Calculated properties

Q: What does hybrid DFT (HSE06) give for the P_S substitution with a neighbouring V_S on the far side of free-standing 1L 2H-WS2 (remark: a lower bound, as the guest's own compounds aren't counted; not checked against measurements)?
A: The formation energy of the defect in its neutral state, W-rich, with P from black P is 2.33 eV and the formation energy of the defect in its neutral state, S-rich, with P from black P is 5.07 eV.

Q: What does ωB97M-V//ωB97X-D3(BJ) give for dissociative ionization of gaseous AlHFCl into AlHCl + F⁺ + 2 e⁻ by electron impact (remark: not checked against measurements)?
A: The 0 K thermochemical limit for the reaction is 24.18 eV.

Task: estimate the r2SCAN+rVV10 result for the 180° (100) wall between ferroelectric domains of Pca21 orthorhombic HfO2 (with the tetragonal pattern reversed and the polar layers in register, strained across the polar axis by 0% along a and +1.5% along b).
Answer: mean Hf bond length in the bulk-like region of a domain 2.150 Å, average bond length of Hf at the domain wall 2.156 Å and mean bond length about Hf atoms at the energy maximum along the wall-migration path 2.151 Å

Q: What does vdW-DF2 give for H2S on O-precovered Ru(0001) (quarter monolayer, hcp hollows, 2×2 periodicity) (undissociated, 0.99 molecules/nm²)?
A: The shortest interfacial S-Ru bond, adsorbate S to substrate Ru is 2.55 Å.

Q: What does RPBE on rescaled r2SCAN geometries give for an unsupported (100) film with a thickness of 1.16 nm, made of cubic iridium (space group #225) (slab of 6 atomic layers, ordered O adlayer (6.7 atoms/nm²) on the top surface) (remark: not checked against measurements)?
A: The E_ads per O atom (vs. ½ O2, negative = exothermic, ZPE excluded) is -1.62 eV.

Q: What does DFT (r2SCAN) give for As on Al's site in alpha-Al2O3 (space group R-3c) (charge +2, atom: O with 1 As at 1.80 Å and 3 Al at 1.93 to 2.12 Å, 1.8 Å from the defect)?
A: The ground-state Bader charge of O is -1.43 e and the Bader charge difference Δq of O (defective minus pristine crystal) is 0.24 e.

Q: What does transition-state theory on rev-vdW-DF2//r2SCAN+rVV10 (no better than guessing on published processes) give for the initial uptake of methoxo(methyl)bis(methylcyclopentadienyl)hafnium after the inhibitor aniline (100 Pa; a layer with a one-molecule gap in each cell wherever it stays) on bare Cu(111) as against amorphous SiO2 with 4.1 × 10¹⁴ OH/cm² (precursor supplied at 10 Pa) (remark: this method missed its lab check on sticking probabilities; first steps on ideal surfaces, not a film's selectivity; one patch of a glass that a learned potential made; the limits are for a further step that takes 1 s or no time; the reference surface relaxed to a lower form; the slab has a lower form; this approach missed its lab check on selectivity; uptake on Cu(111) is rough)?
A: The minimum log10 ratio of the uptake rate on Cu(111) to that on SiO2 at 150 °C is -11.7, the minimum log10 ratio of the uptake rate on Cu(111) to that on SiO2 at 250 °C is -10.0, the minimum log10 ratio of the uptake rate on Cu(111) to that on SiO2 at 350 °C is -8.3, the upper bound on log10 of the uptake-rate ratio, Cu(111) to SiO2, at 150 °C is -3.4, the upper bound on log10 of the uptake-rate ratio, Cu(111) to SiO2, at 250 °C is -3.3 and the upper bound on log10 of the uptake-rate ratio, Cu(111) to SiO2, at 350 °C is -2.7.

Q: What does r2SCAN+rVV10 give for atomic sulfur (one atom) on a freestanding monolayer h-BN nanosheet with a single N-site vacancy (relaxed defect has out-of-plane asymmetry, one face labeled upper, at the transition state for passing through it)?
A: The height above the sheet's mid-plane is 0.04 Å, the Bader net charge Q_S is -1.49 e, the magnetic moment in the PAW sphere of S is 0.00 μB, the closest S···B contact distance between guest and sheet is 1.72 Å, the maximum displacement of the membrane atoms is 1.09 Å and the energy penalty for distortion of the host sheet is 2.51 eV.

Task: estimate the transition-state theory on r2SCAN+rVV10 result for the etch step (*Ge)2GeCl2 + Cl2(g) → (*Ge)GeCl3 + *GeCl (Cl2 breaking the Ge-Ge back bond; once the site has reacted with 1 Cl2) on Si0.5Ge0.5(100)-(2×1), with one Cl on each dimer atom (at a site where one Ge atom starts bonded to Cl at 2.14, Cl at 2.25, Ge at 2.43, Ge at 2.53 Å, 1.22 nm² cell) (remark: this method missed its lab check on barriers; a lower path may exist; includes the strain of a crowded layer; one random arrangement of the alloy).
Answer: log10 of the pseudo-first-order rate constant in s⁻¹ per free site, from the gas at 1 Torr and 25 °C -3.2, log10 of the pseudo-first-order rate constant in s⁻¹ per free site, from the gas at 1 Torr and 250 °C -0.8, log10 of the pseudo-first-order rate constant in s⁻¹ per free site, from the gas at 1 Torr and 600 °C 0.6, log10 of the rate coefficient in s⁻¹ for crossing the activation barrier from the adsorbed state, 25 °C 3.9 and log10 of the rate coefficient in s⁻¹ for crossing the activation barrier from the adsorbed state, 250 °C 7.2

Q: What does TASK on r2SCAN geometries give for 4H-SiC (P63mc) with Al on 2.08% of the Si sites (1.0×10²¹ cm⁻³) (periodic array of neutral dopants, site beside 4 C (hexagonal), at the undoped r2SCAN lattice, site symmetry 3m, no spin-orbit coupling) (remark: the same calculation in HSE06 missed its lab check; another form is close in energy, and other methods may prefer it)?
A: The conductivity effective mass along c for the undoped host with rigid bands at the same hole concentration is 0.942 m_e and the optical mass for E ⊥ c in the rigid-band model of the undoped crystal at matched hole density is 1.07 m_e.

Q: What does r2SCAN+rVV10 give for the polar Pca2₁ phase of HfO2 with 6.25 cat.% Ce (film orientation (001), biaxial strain -2%, one Hf30Ce2O64 SQS, switching path: uniform, via tetragonal)?
A: The average anion displacement during polarization switching, measured against the cations is 0.583 Å and the effective charge of an anion over its travel is -2.01 e.

Q: What does LAK on r2SCAN geometries give for an O atom (bonded to 1 In and 2 Ga; 3.19 Å from the defect) at interstitial H (charge -1; as a hydroxyl; nearest metals Ga at 2.4 Å, Zn at 2.7 Å, Ga at 2.9 Å, In at 3.1 Å and In at 3.2 Å) in amorphous In-Ga-Zn oxide (In:Ga:Zn = 1:3:2) (remark: such values missed their lab check; a learned potential made the glass; metals trap two of the electrons, and in HSE06 such forms are almost never as stable as charge +1; includes a lasting rearrangement of the glass)?
A: The ¹⁷O QCC (C_Q) is 2.48 MHz.

Q: What does rev-vdW-DF2 give for a layer of H adatoms on Si-terminated RhSi (011) (MnP-type, axes b < a < c) (1.58 nm² of surface per periodic cell) (remark: at best metastable in rev-vdW-DF2)?
A: The work function of the adsorbate-covered surface at 20.2 per nm² is 4.53 eV and the mean Bader charge per adsorbate at 20.2 per nm² is -0.23 e.

Task: estimate the r2SCAN+rVV10 result for polar orthorhombic (Pca21) Hf0.5Zr0.5O2 with Al on 6.25% of the cation sites, Y on 6.25% of the cation sites and compensating vacancies on 3.12% of the O sites (stress-free, one quasi-random Hf14Zr14Al2Y2O62 cell, single domain, axis 1 the long one and 3 along the polarization as counted from fluorite) (remark: not checked against measurements).
Answer: piezoelectric tensor element e33 -1.85 C/m2, piezoelectric tensor element e31 -0.53 C/m2, piezoelectric tensor element e32 -1.59 C/m2, piezoelectric tensor element e15 -0.26 C/m2 and piezoelectric tensor element e24 1.14 C/m2

Task: estimate the r2SCAN on HSE06 geometries result for an interstitial Ti atom in hexagonal gallium nitride (charge +2, spin 1, about C3v symmetry, nucleus: N with 4 Ga at 1.98 to 2.02 Å and 1 Ti at 2.34 Å, 2.34 Å from the atom with the most spin, mean of 3 alike) (remark: in a test radical the isotropic part was over 25% off the all-electron value).
Answer: isotropic ¹⁴N hfcc 5.49 MHz and nitrogen-14 anisotropic hyperfine parameter (A∥ − a)/2 0.92 MHz

Task: estimate the r2SCAN+rVV10 result for an adsorbed gold cluster of 6 atoms on single-layer MoS2 (most stable 3D or vertical isomer).
Answer: minimum Au-Au interatomic distance in the cluster 2.59 Å, shortest distance to a surface S atom 2.35 Å, cluster net charge from Bader analysis -0.03 e, net Hirshfeld spin moment of the cluster 0.0 μB and adhesion energy from a single-point free-cluster reference at the supported geometry (positive if bound) 2.31 eV

Task: estimate the PBE0-D3(BJ) result for gaseous Ru(allyl)2 (remark: a ground state's spin is unsure).
Answer: min. d(Ru-C) (central atom–ligand) 2.047 Å, d_max(Ru-C), center to ligand 2.162 Å, central Ru atomic charge from intrinsic atomic orbitals 0.54 e and atoms-in-molecules (AIM) charge of the central Ru atom 0.59 e

Q: What does rev-vdW-DF2//r2SCAN+rVV10 give for the removal of one surface atom as Mo(g) on S adsorbed on clean Mo(110), coverage 4.8 nm⁻² (simulation cell with a 0.84 nm² cross-section parallel to the surface) (remark: not checked against measurements; an upper bound)?
A: The removal energy of the most easily removed site found, with surface species providing any ligands is 7.85 eV.

Task: estimate the DFT (PBEsol) result for ytterbium-doped Hf0.5Zr0.5O2 in the polar Pca2_1 phase, Yb on 12.5% of cation sites with compensating V_O on 3.12% of O sites (fully relaxed, single Hf14Zr14Yb4O62 SQS) (remark: not checked against measurements).
Answer: orientationally averaged ε_∞ 5.15

Task: estimate the ωB97M-V//ωB97X-D3(BJ) result for the reaction ReO2F2(g) + e⁻ → ReOF2(g) + O⁻(g) (remark: not checked against measurements).
Answer: 0 K thermochemical limit for the reaction 3.98 eV

Q: What does DD-r2SCAN give for Cr on Si's site in beta-Si3N4 (space group P63/m) (net spin 1 μB at charge +1 and 2 μB at charge 0) (remark: such values missed their lab check)?
A: The vertical emission energy for radiative capture of an electron by the defect in charge state +1 is 5.53 eV, the vertical photoionisation energy for electron release from charge state 0 is 6.87 eV, the E_em^vert (h⁺ capture, initial q = 0) is 0.08 eV and the optical ionization energy (vertical) for hole detrapping from charge +1 is 1.42 eV.

Q: What does CCSD(T)//PBE0-D3(BJ) give for the gas-phase reaction POCl3 + HF → POFCl2 + HCl (remark: not checked against measurements; the barrier from the reactants' complex may be much higher)?
A: The single-step enthalpy barrier at 298 K from separated reactants is 209.1 kJ mol⁻¹.

Task: estimate the DFT (r2SCAN) result for an In atom (neighbours O at 2.10, 2.12, 2.22, 2.23, 2.31 and 2.46 Å; nearest metal Zn at 3.14 Å; 4.61 Å from the defect) at interstitial H (charge 0; as H on metal; nearest metals Zn at 1.9 Å, Zn at 2.8 Å, Zn at 3.0 Å, In at 3.0 Å and In at 3.1 Å) in a-In-Zn-O (cation ratio In:Zn = 5:1) (remark: a learned potential made the glass; this form is never the stable one in HSE06).
Answer: s contribution to the local spin moment in the PAW sphere 0.002 electrons, n_p↑ − n_p↓ within the atomic PAW sphere 0.003 electrons and l = 2 spin population in the atom's PAW augmentation sphere 0.002 electrons

Task: estimate the r2SCAN+rVV10//rev-vdW-DF2 result for surface-bound cyclo-CH(SiH)CHCHCHCH on Si-terminated, (210)-oriented TiSi (unit cell with b < c < a) (remark: the same calculation in rev-vdW-DF2 missed its lab check).
Answer: formation energy taking SiH4(g), CH4(g) and H2(g) as reference states 5.62 eV